Computed values

CF2 adsorbed on the α-cristobalite SiO2 (101) surface (4.9 single silanols nm⁻²), coverage 0.61 per nm², reacted: CHOF2 (with OH from the surface, on Si); HSE06-D3//r2SCAN+rVV10 (remark: the same calculation in r2SCAN+rVV10 missed its lab check; other products may be lower); reactive adsorption energy E_ads vs. gas-phase adsorbate (more negative = stronger binding): -1.66 eV
GaMe3 adsorbed on bare β-Si3N4(0001), coverage 0.67 per nm², reacted: split into Ga (on N) and 3 × CH3 (on Si), 3 Ga-C bonds opened; RPBE-D3//r2SCAN+rVV10 (remark: not checked against measurements; the surface is metastable, as it has a lower form); reactive adsorption energy E_ads vs. gas-phase adsorbate (more negative = stronger binding): -6.15 eV